{"compound": "KRbMg2As2", "space_group": "#99", "method": "PBEsol", "volume per atom [Å³ per atom]": 27.4}
{"compound": "SnSi7", "space_group": "R3m", "system": "-3% biaxial strain in the (0001) plane", "method": "PET-MAD-S 1.6 (machine-learned potential)", "volume per atom [Å³ per atom]": 20.8}